Calculations on diffusion of the interstitial Cu along the Σ7 (321)[-111] symmetric tilt grain boundary in rock-salt TiN with r2SCAN (remark: not checked against measurements) yield an E_segr vs the same defect in bulk TiN (<0 = bound) of -5.74 eV. With PBEsol + non-self-consistent spin-orbit coupling on rescaled r²SCAN geometries, we obtain for a freestanding 0.52 nm (010) film of orthorhombic PdSi [#62] (3 atomic layers, 300 K, current along [001]) (remark: not checked against measurements) a width-normalised ballistic conductance for a chemical potential shift of -0.2 eV of 2.64 G₀/nm, a width-normalised ballistic conductance for a chemical potential shift of -0.1 eV of 2.97 G₀/nm, a width-normalised ballistic conductance for a chemical potential shift of +0.1 eV of 3.73 G₀/nm and a width-normalised ballistic conductance for a chemical potential shift of +0.2 eV of 3.58 G₀/nm. Calculations on Ta-site Ti in amorphous Ir45Ta55 (mean over sites) with r2SCAN (remark: a learned potential made the glass) yield a net Bader charge of Ti of 1.25 e, a volume assigned to titanium by Bader partitioning of the charge density of 9.6 Å³, a magnetic moment per Ti atom of 0 Bohr magnetons and a distance from Ti to its nearest neighbor of 2.57 Å. Calculations on an O atom (bonded to 4 Ga; 2.66 Å from the defect) at interstitial H (charge -1; as H on metal; nearest metals Ga at 1.7 Å, Ga at 1.9 Å, Ga at 2.7 Å, Ga at 3.3 Å and Ga at 3.4 Å) in amorphous Ga-Zn mixed oxide with a molar Ga-to-Zn ratio of 5:1 with r2SCAN (remark: such values missed their lab check; a learned potential made the glass; usually not the lowest form at this charge) yield a C_Q(¹⁷O) of -2.79 MHz and a quadrupolar asymmetry parameter ηQ of 0.85. With transition-state theory on CCSD(T)//PBE0-D3(BJ), we obtain for the gas-phase reaction NiHCl → Ni + HCl (remark: not checked against measurements; the saddle lies below the separated products; a ground state's spin is unsure; a large T1 diagnostic; the program warned about an electronic state) a log10 k∞ (s⁻¹) at 200 °C of -5.3, a log10 k∞ (s⁻¹) at 300 °C of -2.1 and a log10 k∞ (s⁻¹) at 400 °C of 0.2. With r²SCAN+rVV10, we obtain for defective BaZrO3 in the perovskite structure with 1 O vacancy and 2 Zr-site In per 8 f.u. (lowest arrangement found, stress-free, space group Pmm2, pseudocubic axes a ≤ b ≤ c) (remark: not checked against measurements; its symmetry isn't settled; includes local shifts around the defects) an average polar displacement of Zr along a of 0.010 Å, an avg. Zr polar shift ∥ b of 0.000 Å and a mean Zr polar displacement ⟨uc⟩ of 0.000 Å. With r²SCAN-D4/SMD//B3LYP-D4, we obtain for F⁻ attack on a Si(OSiH3)F2-OSiH3 cluster representing SiO2 with Si–O bond rupture in aqueous medium (2 further explicit waters, etchant at 1 mol/L, associative path) (remark: this method missed its lab check) a ΔG‡(25 °C, largest rise from reactants or any earlier minimum) of 52.0 kJ mol⁻¹ and a log10 of the per-bond transition state theory rate in s⁻¹ at 25 °C in 1 M etchant of 3.7. Calculations on an O atom (bonded to 1 In and 3 Zn; 2.74 Å from the defect) at an O vacancy with one H 4.2 Å away (charge -1; as H on metal; the missing O was bonded to 2 In and 2 Zn; the metals nearest to the vacant site are In at 1.6 Å, Zn at 2.0 Å, Zn at 2.5 Å, In at 3.1 Å and Zn at 3.3 Å) in amorphous In-Zn oxide (In:Zn = 1:2) with LAK on r²SCAN geometries (remark: such values missed their lab check; a learned potential made the glass; it may ionize in a larger cell; metals trap two of the electrons, and in HSE06 such forms are almost never as stable as charge +1) yield a C_Q(¹⁷O) of -1.56 MHz. With ωB97X-D3(BJ), we obtain for the reactant complex of the gas-phase ligand exchange Ir(CH2CHCH2)(CO)3 + Zn(C2H5)2 → Ir(C2H5)(CO)3 + Zn(CH2CHCH2)(C2H5) (singlet) an Ir–C distance (bond broken in the reaction) of 2.15 Å, a MBO of the Ir–C bond that breaks in the reaction of 1.83, a Zn–C distance (bond broken in the reaction) of 1.98 Å, a MBO of the Zn–C bond that breaks in the reaction of 1.01, an Ir-C bond distance (bond that forms during the reaction) of 4.00 Å and a Mayer bond order (MBO) of the Ir–C bond created during the reaction of 0.00. Calculations on a Ga atom (bonded to 4 O at 1.81 to 1.88 Å) in amorphous In-Ga-Zn-O (In:Ga:Zn = 2:1:2) (defect-free, quenched sample 5) with HSE06 on r²SCAN geometries (remark: such values missed their lab check; a learned potential made the glass) yield a C_Q(⁷¹Ga) of -15.3 MHz. Calculations on F added to a regular Si-Si bond near the interface of SiO2 on Si-strained Si0.5Ge0.5(001) (1.6 Å into the Si0.5Ge0.5 from interface 1) with HSE06 (remark: one site in one model; not checked against measurements) yield a F binding energy at fixed charge state q = +1 (free-atom reference, positive = bound) of 5.38 eV, a binding energy of F in the p-type limit (EF at the Si0.5Ge0.5 VBM, free-atom reference, positive if bound) of 3.99 eV and an energy released on binding a free F atom with the Fermi level in the middle of the Si0.5Ge0.5 band gap of 3.62 eV. Calculations on the point defect Au_{Al} in corundum (Al2O3) (charge -1, spin 1/2, about C1 symmetry, nucleus: O with 3 Al at 1.82 to 1.96 Å and 1 Au at 2.26 Å, 2.26 Å from the atom with the most spin) with HSE06 yield an oxygen-17 hyperfine interaction tensor eigenvalue closest to zero of -36.5 MHz, an oxygen-17 hyperfine interaction tensor eigenvalue with the middle absolute value of -36.6 MHz, a largest-magnitude principal value of the ¹⁷O hyperfine tensor of -90.5 MHz and a core correction A1c to the ¹⁷O Fermi-contact hyperfine coupling of 14.3 MHz. Calculations on the Si_{B}-V_{N} associate in hexagonal BN (at the measured lattice, charge +1, spin 1/2, about C2 symmetry, nucleus: B with 2 N at 1.41 to 1.42 Å, with the most spin, mean of 2 alike) with r²SCAN on HSE06 geometries (remark: the sign means little, as η is near 1) yield a ¹¹B quadrupolar coupling constant CQ of 3.36 MHz. Calculations on the point defect S_{C} in diamond (C) (net spin 0 μB at charge 0 and 1 μB at charge -1) with r2SCAN (remark: a lower electronic state was found; one charge would lose its carrier to a band; such values missed their lab check) yield a ΔE_rel at q = 0, initial geometry q = -1 of 0.19 eV, a Huang–Rhys factor in charge state 0, starting from the geometry of charge state -1 of 2.6, an effective vibrational quantum ħΩ at charge 0 along the generalized coordinate Q between charge states 0 and -1 of 73 meV, a ΔE_rel at q = -1, initial geometry q = 0 of 0.16 eV, a Huang–Rhys factor in charge state -1, starting from the geometry of charge state 0 of 2.3 and an effective vibrational quantum ħΩ at charge -1 along the generalized coordinate Q between charge states 0 and -1 of 69 meV. With harmonic transition-state theory on optB88-vdW//rev-vdW-DF2, we obtain for the reaction Ni(CH2CHCH2)(Cp)* → Ni(Cp)* + CH2CHCH2* on Al/Ni-terminated NiAl(110) precovered with 12.8 Al per nm² (0.94 nm² cell) (remark: the same calculation in rev-vdW-DF2 missed its lab check on clean surfaces' barriers; the barrier may be far too high, as the path may not begin at the reactant's lowest pose; the surface itself rearranges; may be too fast, as any rise to the separated fragments isn't counted) a log10 of the fraction of gas-phase collisions with the surface that lead to reaction at 300 °C of -0.1. Calculations on Cl loss from adsorbed Al(CH3)2Cl to give Al(CH3)2* and Cl* on the Al/Sc termination of Al3Sc(111) after preadsorption of 4.3 N(CH3)2/nm² (1.16 nm² cell) with r²SCAN+rVV10//rev-vdW-DF2 (remark: the same calculation in rev-vdW-DF2 missed its lab check on clean surfaces' barriers; the barrier may be far too high, as the path may not begin at the reactant's lowest pose; the surface itself rearranges; the layer rearranges into a higher form than its reference, and a lower one may exist; a lower path, on which other bonds change too, may exist; any barrier to entering the layer is left out) yield a transition-state energy referenced to the vapor-phase reactant of 0.01 eV.